{"formula": "4H-carborundum", "case": "complex of phosphorus substituting for carbon and titanium substituting for silicon, 4H polytype, charge 0, spin 1/2, on the quasi-cubic site of C and the quasi-cubic site of Si, about Cs symmetry, nucleus: C with 4 Si at 1.87 to 1.89 Å, 4.04 Å from the atom with the most spin, mean of 2 alike", "xc": "HSE06", "remark": "not fully relaxed", "smallest-magnitude principal value of the ¹³C hyperfine tensor [MHz]": 13.7, "¹³C hyperfine tensor eigenvalue with the second-largest absolute value [MHz]": 13.9, "principal ¹³C hyperfine coupling constant of largest magnitude [MHz]": 16.7, "core polarisation term of the ¹³C isotropic HFCC [MHz]": -0.58}